crystal, symmetry, system, functional, volume [Å³/atom]
trigonal Fe2Pd, #164, -, DFT (PBEsol), 12.7
tetragonal BaMgIn3, #119, [100] axis strained uniaxially by -0.75%, r2SCAN meta-GGA, 29.3
tetragonal LaCr2SiGeC, #99, -, PET-OMat-S (machine-learned potential), 15.0
trigonal ZrTa2SiC4, #156, -, LAK, 13.9